Calculated properties

Within DFT (PBEsol), BSb (space group F-43m) is found to have a mean atomic volume of 17.9 Å³ per atom.